First-principles data

At the r2SCAN level, Cl4 H1 K5 (R-3m, rhombohedral) shows an electron effective mass m* of 0.47 mₑ. At the PET-OMat-S (machine-learned potential) level, Pd5 Si1 Ti1 (P4/mmm, tetragonal) (remark: without LO-TO splitting) shows a highest-frequency Γ mode without LO–TO splitting of 346 cm^-1. At the LDA level, Ti2MnFe (P4/mmm) (P4/mmm order with 67% unlike pairs) shows a magnetic moment per atom of 0.00 Bohr magnetons per atom. At the HSE12s level, Au2 Mn1 Sn1 (Fm-3m, cubic) shows a magnetic moment per atom of 1.13 Bohr magnetons per atom. At the HISS level, Ta2Au (C2/m) shows an atomic volume of 17.7 A^3/atom. According to GLLB-SC, Mg2 Pb2 S1 Se3 (P4mm, tetragonal) has a hole effective mass mh* harmonically averaged over directions of 0.288 mₑ. At the r2SCAN level, O4 Ti1 Zr1 (C2/m, monoclinic) shows a hole effective mass mh* harmonically averaged over directions of 2.684 mₑ and a median optical excitation energy of 7.363 eV. At the r2SCAN level, Hf5 Rh1 Ru4 (P4/mmm, tetragonal) (under biaxial strain of -2% in the (001) plane) (remark: doubtful) shows a density of states N(E) averaged over approximately EF ± 0.2 eV of 0.402 states/eV per atom and a strain energy Es of 18.63 meV atom⁻¹. According to r2SCAN, CdHg4SeTe4 (Imm2) (-3% biaxial strain in the (001) plane) has a strain energy Es of 7.763 meV atom⁻¹ and a mean in-plane normal stress in the tension-positive convention of -1.245 GPa. At the WC level, Co2Pt (P-3m1) (+2% biaxial strain in the (0001) plane) shows a magnetic moment per atom of 1.26 Bohr magnetons per atom. According to r2SCAN, Pd8Sn3 (C2/m) (+1.5% uniaxial strain along [100]) (remark: doubtful: the average over energy may be far from the value at the Fermi level itself, and can even change the other way) has a density of states N(E) averaged over approximately EF ± 0.4 eV of 0.405 states/eV per atom. At the PBEsol level, Fe1 In1 N1 V2 (P4/mmm, tetragonal) (cell parameters taken from FeCo2InN) shows a mean NN distance of 2.057 Å and a mean V-site bond distance (CN = 2) of 1.899 Å. At the rMS-RPBEl level, Pb1 U1 (I4_1/amd, tetragonal) shows a density of states N(E) averaged over approximately EF ± 0.2 eV of 2.329 states/eV per atom, a mean Fermi velocity ⟨vF⟩ of 1.622 10⁵ m/s, a spin polarization near EF of 67.83 % and a max. atomic spin moment ms of 2.566 Bohr magnetons. According to HSE06, Al1 Sb1 Sn1 (P-3m1, trigonal) (cell parameters taken from AlGeSb) has a calculated minimum vertical band gap of 1.541 eV. At the HSE12s level, Ca2 Co2 Cu1 (Immm, orthorhombic) (++− spin pattern) shows a calculated band gap of 0.00 eV. According to LDA, Pb2SnSTe2 (I4/mmm) (at 4.5 GPa) (remark: doubtful: the gap is so narrow that the bands may be crossed or inverted) has a calculated minimum vertical band gap of 0.015 eV.